Calculated properties

1. gaseous GeCl3(hfac)⁺, doublet, cation of: trichloro(hexafluoroacetylacetonato)germane: ωB97X-D3(BJ) Hirshfeld spin density on the hexafluoroacetylacetonato (hfac) ligand 0.98